Calculated properties

[r2SCAN] In2Ga2N3As (Cm): mean distance from Ga to its 3 nearest neighbours = 2.011 Å